Computed values

- hydroxylated α-Al₂O₃(0001) slab carrying 15.3 bridging OH groups per square nanometer of surface, Ir atom (in C10H14IrO4; bonded to 3 O, and to 3 O of the surface) of the adsorbed product of the step O-H* + Ir(acac)3 → O-Ir(acac)2* + Hacac, coverage 0.73 per nm²: r2SCAN+rVV10 (remark: the product may have lower forms) Ir-O bond length (min) 1.99 Å, longest Ir–O bond length 2.05 Å, smallest r(Ir–O) to a substrate atom 2.03 Å, d_max(Ir–O) to the surface 2.09 Å, z − z(top heavy atom of the adsorbate-free surface) 1.4 Å